Simulation summary

| Formula | Symmetry | Functional | Mixing enthalpy with respect to R-3 Ba3SeO6 and R-3 Ca3SeO6 [meV atom⁻¹] |
|---|---|---|---|
| Ba2CaO6Se | Fm-3m | r²SCAN+rVV10 | -120.1 |